The (010) face of Sr13Al6Si8O [No. 12] (terminated by Sr13Al6Si8O over Sr13Al6Si8O) was studied in r2SCAN, where its outward shift δz of outer Si atoms with respect to mid-slab equals -0.28 Å, its outward shift δz of outer Al atoms with respect to mid-slab equals 0.20 Å and its outward shift δz of outer O atoms with respect to mid-slab equals 0.02 Å.
Within r2SCAN, the (101) face of Sc3AgZn2 [No. 123] (terminated by ScZn over ScAg) is found to have an outward shift δz of outer Sc atoms with respect to mid-slab of -0.15 Å and an outward shift δz of outer Zn atoms with respect to mid-slab of -0.10 Å.
The (101) face of CeMg2Si2-type BaPd2As2 (terminated by half a plane of Pd over As) was studied in r2SCAN, where its outward shift δz of outer Pd atoms with respect to mid-slab equals -0.23 Å.
Within r²SCAN+rVV10, the (001) face of alpha-hydrogen iodate (terminated by O over O) is found to have an outward shift δz of outer O atoms with respect to mid-slab of 0.11 Å.
The (111) surface of L12 YPt3 [Pm-3m] (ending in YPt3 over YPt3) was studied in r2SCAN, where its outward shift δz of outer Pt atoms with respect to mid-slab equals -0.07 Å and its outward shift δz of outer Y atoms with respect to mid-slab equals 0.13 Å.
Within r²SCAN+U, the (111) face of double perovskite Ba2NiMoO6 (terminated by half a plane of Ni over BaO3) is found to have an outward shift δz of outer Ni atoms with respect to mid-slab of -0.54 Å.
The (10-1) face of monoclinic SrBiO3 (terminated by O over O and O) was studied in r2SCAN, where its outward shift δz of outer O atoms with respect to mid-slab equals -0.40 Å.
Within r2SCAN, the (001) surface of Li5NbO5 [C2/m] (ending in half a plane of Li over Li and O) is found to have an outward shift δz of outer Li atoms with respect to mid-slab of -0.23 Å.
The (112) face of La2Ni4SnSb3 [No. 115] (terminated by NiSb over La2Ni2SnSb) was studied in r2SCAN, where its outward shift δz of outer Ni atoms with respect to mid-slab equals -0.47 Å and its outward shift δz of outer Sb atoms with respect to mid-slab equals 0.05 Å.
The (103) face of Fe3AlSi2 [No. 123] (terminated by Fe3AlSi2 over Fe3AlSi2) was studied in r2SCAN, where its outward shift δz of outer Fe atoms with respect to mid-slab equals -0.01 Å, its outward shift δz of outer Si atoms with respect to mid-slab equals -0.03 Å and its outward shift δz of outer Al atoms with respect to mid-slab equals 0.12 Å.
The (010) face of Rb2Ag(SCN)3 [No. 14] (terminated by Rb over N) was studied in r2SCAN, where its outward shift δz of outer Rb atoms with respect to mid-slab equals -0.27 Å.
Within r2SCAN, the (010) surface of NaCuF3 [P21/c] (ending in F over F and Na) is found to have an outward shift δz of outer F atoms with respect to mid-slab of -0.26 Å.